DFT results

Within GGA-PBEsol, polar orthorhombic (Pca21) HfO2 with Al on 12.5% of the cation sites and compensating vacancies on 3.12% of the O sites ((111) film at -2% biaxial strain, one quasi-random Hf28Al4O62 cell) (remark: not checked against measurements; a more distorted form of the stress-free polar phase is lower) is found to have a calculated bandgap energy (counting any defect levels) of 3.7 eV. Within HSE06 on r2SCAN+rVV10 geometries, Ga-substituted m-phase ZrO2 (P21/c) with a Ga cation fraction of 6.25% and a compensating O-vacancy fraction of 1.56% (clamped to the polar phase's (111) plane at +3% biaxial strain, in its own lowest orientation, one quasi-random Zr30Ga2O63 cell) (remark: not checked against measurements) is found to have a calculated bandgap energy (counting any defect levels) of 5.3 eV. Within HSE06 on r2SCAN+rVV10 geometries, α-PbO2-type TiO2 with 1 Sc for Ti and 1 Sb for Ti in 16 formula units (lowest arrangement found, stress-free, space group P1) (remark: not checked against measurements; the α-PbO2-type cell's phonons weren't tested) is found to have a calculated bandgap energy of 4.1 eV. Gd-substituted Pbca HfO2 (antipolar orthorhombic), Gd/(all cations) = 6.25%, compensating O vacancy site fraction = 1.56% (clamped to the polar phase's (111) plane at -1% biaxial strain, in its own lowest orientation, one quasi-random Hf30Gd2O63 cell) was studied in r²SCAN (remark: not checked against measurements; 4f levels left out), where its calculated bandgap energy (counting any defect levels) equals 4.5 eV. the Ruddlesden-Popper form of Ba4Hf3O10 ((001) film at 0% biaxial strain, space group I4/mmm) was studied in DD-PBE0 on r2SCAN+rVV10 geometries (remark: not checked against measurements), where its calculated bandgap energy equals 5.6 eV. Within HSE06 on r2SCAN+rVV10 geometries, ZB Al0.75Sc0.25N:Si,C (4.17% of cations replaced by Si, 4.17% of anions by C) (stress-free, one quasi-random Al34Sc12Si2C2N46 cell) (remark: this method missed its lab check) is found to have a calculated bandgap energy (counting any defect levels) of 3.4 eV. h-BN-like AlN with 8.33% Y substitution on the cation sublattice, layers constrained to be planar (clamped to the wurtzite phase's (0001) plane at 0% biaxial strain, one quasi-random Al44Y4N48 cell) was studied in HSE06 on r2SCAN+rVV10 geometries (remark: this method missed its lab check), where its calculated bandgap energy (counting any defect levels) equals 3.8 eV. a 180°-twisted heterobilayer of CdCl2 atop ZrSe2 with the stacking sequence AbC BaC (sites lettered from the bottom, anions in capitals, strained to a common lattice) was studied in rev-vdW-DF2 (remark: not checked against measurements), where its calculated bandgap energy equals 0.5 eV. Within HSE06 on r2SCAN+rVV10 geometries, Sr-substituted m-phase Hf0.25Zr0.75O2 (P21/c) with a Sr cation fraction of 3.12% and a compensating O-vacancy fraction of 1.56% (stress-free, one quasi-random Zr24Hf7SrO63 cell) (remark: not checked against measurements) is found to have a calculated bandgap energy (counting any defect levels) of 5.2 eV. Within HSE06 on r2SCAN+rVV10 geometries, polar orthorhombic (Pca21) ZrO2 with La on 6.25% of the cation sites and Ta on 6.25% of the cation sites (clamped to the polar phase's (001) plane at 0% biaxial strain, in its own lowest orientation, one quasi-random Zr28La2Ta2O64 cell) (remark: not checked against measurements) is found to have a calculated bandgap energy (counting any defect levels) of 5.2 eV. HfO2 in the polar orthorhombic Pca2_1 structure with Se substituted on 1.56% of the anion sites (stress-free, Hf32O63Se cell, uniform polarization reversal with oxygen crossing the cation planes, through Pbcm) was studied in HSE06 on r2SCAN+rVV10 geometries, where its calculated bandgap energy (at the transition state) equals 4.5 eV. Within HSE06 on r2SCAN+rVV10 geometries, Lu-substituted m-phase HfO2 (P21/c) with a Lu cation fraction of 6.25% and a compensating O-vacancy fraction of 1.56% (clamped to the polar phase's (001) plane at -2% biaxial strain, in its own lowest orientation, one quasi-random Hf30Lu2O63 cell) (remark: not checked against measurements) is found to have a calculated bandgap energy (counting any defect levels) of 5.2 eV. perovskite SrZrO3:Zn (1 Zn_Sr per 8 f.u.) (stress-free, space group Pm) was studied in HSE06 on r2SCAN+rVV10 geometries (remark: not checked against measurements), where its calculated bandgap energy equals 5.4 eV. Within HSE06 on r2SCAN+rVV10 geometries, Ta/N co-substituted polar orthorhombic Hf0.5Zr0.5O2, Ta at 12.5% of the cation sublattice and N at 6.25% of the anion sublattice (stress-free, one quasi-random Hf14Zr14Ta4O60N4 cell) (remark: not checked against measurements) is found to have a calculated bandgap energy (counting any defect levels) of 4.4 eV. polar orthorhombic ZrO2 (space group Pca2_1) with 12.5% of the cations replaced by Sc and 6.25% by Mo (stress-free, one quasi-random Zr26Sc4Mo2O64 cell, uniform polarization reversal with oxygen crossing the cation planes, through Pbcm) was studied in HSE06 on r2SCAN+rVV10 geometries, where its calculated bandgap energy (at the transition state) equals 2.5 eV. Within HSE06 on r2SCAN+rVV10 geometries, wurtzite ZnS doped with 25% Cd on the cation sites (stress-free, one quasi-random Zn36Cd12S48 cell, uniform polarization reversal through the layered hexagonal structure) is found to have a calculated bandgap energy (at the transition state) of 2.5 eV. α-In2Se3-type AlInSeTe2 monolayer, atomic planes Te/Al/Se/In/Te from bottom to top (the polar form is the one with its fourfold metal below, in the reversed form with its fourfold metal above, on the polar form's lattice) was studied in r2SCAN+rVV10 (remark: not checked against measurements), where its calculated bandgap energy equals 1.6 eV. Within HSE06 on r2SCAN+rVV10 geometries, Ba-substituted Pbca ZrO2 (antipolar orthorhombic), Ba/(all cations) = 6.25%, compensating O vacancy site fraction = 3.12% (clamped to the polar phase's (111) plane at +2% biaxial strain, in its own lowest orientation, one quasi-random Zr30Ba2O62 cell) (remark: not checked against measurements) is found to have a calculated bandgap energy (counting any defect levels) of 5.3 eV. monoclinic (P21/c) ZrO2 with Ga on 6.25% of the cation sites and V on 6.25% of the cation sites (stress-free, one quasi-random Zr28Ga2V2O64 cell) was studied in HSE06 on r2SCAN+rVV10 geometries (remark: not checked against measurements), where its calculated bandgap energy (counting any defect levels) equals 3.5 eV. oxygen-deficient Sr-doped rutile TiO2 (1 Ti-site Sr and 1 O vacancy in 12 f.u.) (lowest arrangement found, stress-free, space group P1) was studied in HSE06 on r2SCAN+rVV10 geometries (remark: not checked against measurements; the rutile cell is probably only metastable; the rutile cell is partly reconstructed; the rutile cell can't hold a distortion that may lower it), where its calculated bandgap energy equals 3.9 eV. Be+Sn co-substituted rocksalt GaN (cation-site fractions: 8.33% Be, 8.33% Sn) (stress-free, one quasi-random Ga40Be4Sn4N48 cell) was studied in HSE06 on r2SCAN+rVV10 geometries (remark: this method missed its lab check), where its calculated bandgap energy (counting any defect levels) equals 2.2 eV.